CCSD(T)//PBE0-D3(BJ) gives the gas-phase reaction InMe3(NCMe) → InMe3 + MeCN (NCMe: acetonitrile) a bond-breaking enthalpy at 298 K of 43.0 kJ/mol.
r2SCAN with HSE06 band edges predicts that an Ag_i center in IGZO (ZnInGaO4) [R3m] (remark: a lower state may be missing; less sure for a partly filled d or f shell; the host's gap may be too narrow) has a (2+/+) CTL above the VBM of 0.90 eV and a (2+/+) CTL below the CBM of 2.13 eV.